Calculated properties

rev-vdW-DF2 gives H adatom on Ru(0001) precovered with 9.8 CH per nm² (slab area 1.02 × 10⁻¹⁴ cm² per cell) a minimum bond length from adsorbed-species hydrogen to surface ruthenium of 1.84 Å.
PBE0-D3(BJ) predicts that gaseous SiH2Cl2 has a Si-H internuclear separation (center-ligand) of 1.474 Å, a Si-Cl internuclear separation (center-ligand) of 2.041 Å, an IAO partial charge of the central Si atom of 0.88 e and a QTAIM charge on the central Si of 2.83 e.
r²SCAN on HSE06 geometries gives a Cu_Si center in 4H-silicon carbide (4H polytype, charge +1, spin 1, on the hexagonal site of Si, about C1 symmetry, nucleus: C with 3 Si at 1.87 to 1.90 Å and 1 Cu at 2.00 Å, 3.3 Å from the atom with the most spin) a Voronoi spin population of the atom of 0.233 electrons.
ωB97M-V//ωB97X-D3(BJ) gives the gas-phase ion-pair formation e⁻ + SnH3Ph → SnH2Ph⁺ + H⁻ + e⁻ (remark: not checked against measurements) a minimum energy thermochemically required for the reaction at 0 K of 9.16 eV.